Cs2AgZn2 [R-3m, rhombohedral] was studied in r2SCAN+rVV10 (remark: the magnetic order is undecided), where its net moment equals 0.07 μB per atom.
AuIrSe4 [P2/m, monoclinic] was studied in r2SCAN meta-GGA, where its net moment equals 0.00 μB per atom.
Within Boltzmann equation in r2SCAN, ilmenite (FeTiO3) is found to have a share of the lattice thermal conductivity that is tunnelling between modes at 300 K by the Boltzmann equation in r2SCAN of 11.39 % and a mean width of the phonons, as a share of their frequency, at 300 K by the Boltzmann equation in r2SCAN of 3.24 %.
cubic spinel ZnIn2O4 was studied in r2SCAN meta-GGA, where its energy of formation equals -1.76 eV per atom.